Calculated properties

tetragonal AgMn2InTe4 in I-42m (-0.75% biaxial strain in the (001) plane) was studied in DD-RSH-CAM, where its theoretical band gap equals 2.13 eV.
orthorhombic CrIn2SbO8 in Cmmm was studied in M06-SX, where its theoretical band gap equals 1.66 eV.
Within DFT-PBEsol, orthorhombic Cs4Zn2SnSi in Amm2 is found to have a theoretical band gap of 0.47 eV.
Within vdW-DF3-opt1, monoclinic Sc2Br4ICl in Cm is found to have a theoretical band gap of 2.40 eV.
orthorhombic PdPtGeSi in Pmc2_1 was studied in DFT (LDA), where its theoretical band gap equals 0.00 eV.
monoclinic Sr4GeTeI2 in P2/m was studied in r2SCAN-L, where its theoretical band gap equals 0.34 eV.
ZrCuGeSi in P4/nmm was studied in DFT-HSE06, where its theoretical band gap equals 0.00 eV.
cubic CsCaIrH6 in F-43m was studied in DFT-r2SCAN, where its theoretical band gap equals 3.22 eV.
rhombohedral PbCd5S6 in R3 was studied in mBJ, where its theoretical band gap equals 2.22 eV.
tetragonal NaMg4PAs2 in P4/mmm was studied in GW (G₀W₀@HSE06), where its theoretical band gap equals 1.63 eV.
Within DFT-HSE06, Zr2Zn2Al3In in Fmmm is found to have a theoretical band gap of 0.00 eV.
Hf2GaAl3 in R-3m was studied in DFT-HSE06, where its theoretical band gap equals 0.00 eV.